DFT results

Cu→Ir substitution (Cu in place of Ir) at the Σ3 (112)[1-10] symmetric tilt GB in CsCl-structure IrAl (1 solute atom per 0.88 nm²) was studied in DFT (PBEsol) (remark: not checked against measurements), where its segregation energy at the most stable site, relative to a substitutional site in bulk IrAl (negative = favorable segregation) equals -0.48 eV.